According to DFT-HSE06, Ba4SrH4(CN2)3 (R-3m) has a calculated bandgap energy of 3.97 eV.